Computed values

According to rev-vdW-DF2, WNb₃Se₈ (space group P6̄m2, hexagonal) has an electronic DOS in a window of about ±0.4 eV centered on the Fermi energy of 0.600 states/eV per atom.

According to AM05, Sn8GePb7 (space group P-4) (at 0.5 GPa) has an electronic DOS in a window of about ±0.4 eV centered on the Fermi energy of 0.184 states/eV per atom.

At the rev-vdW-DF2 level, Lu₆Cu₂ZnAg₃ (space group I4mm, tetragonal) shows an electronic DOS in a window of about ±0.4 eV centered on the Fermi energy of 0.649 states/eV per atom.

According to r2SCAN, SrCaIrAuIn₄ (space group P1, triclinic) (+2% (001) biaxial strain) has an electronic DOS in a window of about ±0.4 eV centered on the Fermi energy of 0.453 states/eV per atom, an E(ε) − E(0) of 5.360 meV per atom and a direction-averaged in-plane stress σip (positive for tension) of 1.749 GPa.